{"compound": "YGaO3 (yttrium gallium oxide)", "space_group": "R-3c, #167", "method": "LDA", "formation energy [eV per atom]": -3.00}